Calculated properties

With HSE06 on r2SCAN geometries, we obtain for a Zn atom (bonded to 4 O at 1.93 to 2.02 Å) (the higher in coupling of 2 such) in reduced-density amorphous InGaZnO4 (ρ = 5.24 g cm⁻³) (quenched sample no. 8, free of defects) (remark: such values missed their lab check; a learned potential made the glass) a QCC C_Q for Zn-67 of -17.8 MHz.
Calculations on a Zn atom (bonded to 5 O; 2.70 Å from the defect) at interstitial H (charge -1; as a hydroxyl; nearest metals Zn at 2.4 Å, Zn at 2.5 Å, Zn at 2.6 Å, Zn at 2.6 Å and Zn at 2.7 Å) in a-InZnO (In:Zn = 1:3) with DFT (r2SCAN) (remark: such values missed their lab check; a learned potential made the glass; it may ionize in a larger cell; metals trap two of the electrons, and in HSE06 such forms are almost never as stable as charge +1) yield a QCC C_Q for Zn-67 of 13.9 MHz and a η_Q of 0.81.